DFT-PBEsol run on Cd3 Lu1 (Cmcm, orthorhombic), r²SCAN geometry, c < a < b setting finished: mean Fermi velocity = 7.63 ×10⁵ m/s
DFT-r2SCAN run on Ir3 La7 (P63mc, hexagonal), after r2SCAN structural relaxation finished: mean Fermi velocity = 2.28 ×10⁵ m/s
DFT-PBEsol run on Hf9Ni11 (I4/m), r2SCAN structure finished: mean Fermi velocity = 2.67 ×10⁵ m/s
DFT-r2SCAN run on Cu1 Pt7 (Fm-3m, cubic), after r2SCAN structural relaxation finished: mean Fermi velocity = 5.54 ×10⁵ m/s
DFT-HSE06 run on Li5Tl2 (R-3m), r2SCAN structure finished: mean Fermi velocity = 9.46 ×10⁵ m/s
DFT-PBEsol run on Li1 Rh1 Sn4 (I4/mcm, tetragonal), after r2SCAN structural relaxation finished: mean Fermi velocity = 6.66 ×10⁵ m/s
LAK run on As12 La1 Os4 (Im-3, cubic), after r2SCAN structural relaxation finished: mean Fermi velocity = 2.75 ×10⁵ m/s
DFT-HSE06 run on Ag1 Sc1 Sn1 (P-62m, hexagonal), after r2SCAN structural relaxation finished: mean Fermi velocity = 4.15 ×10⁵ m/s